DFT results

With r²SCAN, we obtain for rhombohedral Ru3Ti2Sb2 [R3m] a reciprocal of the direction-averaged inverse hole effective mass of 0.633 m_e. With HSE06+D3(BJ), we obtain for MgAu2F8 [C2/m] (-4.5% biaxial strain in the (001) plane, other dimensions held) a calculated band gap of 4.04 eV. Calculations on trigonal Ag2LaSrSi2 [P-3m1] with HSE yield a bulk modulus of 63 GPa. Calculations on orthorhombic CsPSSe2 [Immm] with GGA-PBEsol yield a θD^el of 120.4 K. With r²SCAN, we obtain for orthorhombic Sr2OIBr [Ima2] (+1.5% biaxial strain in (100), no Poisson relaxation) (remark: without LO-TO splitting) a maximum zone-center phonon frequency (no LO-TO splitting) of 468 cm⁻¹. With DFT-LDA, we obtain for orthorhombic tridymite (SiO2) [C2221] a calculated band gap of 5.51 eV. Measurements on SiO2 (quartz, P3121) find a band gap of 9.0 eV (approximate). Calculations on triclinic ordered Cd0.5Hg0.5InF5 [P-1] with GGA-PBEsol yield a mass density of 5.437 g/cm3, an average nearest-neighbor distance of 2.080 Å, a lattice parameter a of 5.393 Å, a cell length b of 5.888 Å, a c-axis lattice parameter of 7.954 Å and an avg. NN distance at the Cd site (6 neighbors) of 2.219 Å. Calculations on rhombohedral Ni3PtSr2 [R-3m] with r²SCAN yield a formation enthalpy of -0.22 eV atom⁻¹. Calculations on B2 NiMn [Pm-3m] (+0.8% uniaxial strain along [110]) with MEAM (force field) yield a minimum optical phonon frequency ω_min at the Γ point (imaginary modes negative) of 298.2 cm⁻¹. With HSE06+BSE, we obtain for triclinic TiZnO3 [P-1] (+2% (001) biaxial strain) an electron–hole binding energy of the lowest direct excitonic state of 1.248 eV, an energy of the first bright exciton of 4.106 eV and a n at 589 nm including e–h interaction of 2.058. With r²SCAN, we obtain for HfPtNi2 [P4/mmm] (on the lattice of HfPtPd2) a net spin moment of 0.00 Bohr magnetons per atom. With r²SCAN, we obtain for monoclinic Mo5Ta3 [C2] a bulk resistivity at room temperature of 6.6 μΩ cm.